Computed values

DFT-PBEsol predicts that a barium-for-rubidium substitution in RbKCuAs (P2_1/m, no. 11) (1 in 8) has an energy of substitution of 0.00 eV.